DFT results

Compound	Symmetry	Theory	Density ρ [g cm⁻³]	Formation energy with respect to competing phases [meV atom⁻¹]	E$_{coh}$ per atom [eV per atom]
Ga$_{4}$SnSb$_{2}$Te	I-4	r2SCAN+rVV10	5.51	26	3.14